Simulation summary

## amorphous InGaZnO4 generated with a cooling rate of 270 K/ps, O atom (neighbours Ga at 1.80 Å (which has 4 O), Zn at 1.94 Å (4 O), Zn at 1.96 Å (4 O); 2.43 Å from the defect) at interstitial H (charge 0; as H on metal; nearest metals Zn at 1.8 Å, Ga at 2.3 Å, Zn at 2.4 Å, Ga at 2.5 Å and Ga at 3.3 Å)
HSE06 on r2SCAN geometries results
remark: a learned potential made the glass; the structure isn't a minimum in HSE06; this form is never the stable one in HSE06
spin-up minus spin-down s-electron count in the atomic PAW sphere: 0.004 electrons
atomic p spin population (PAW sphere): 0.071 electrons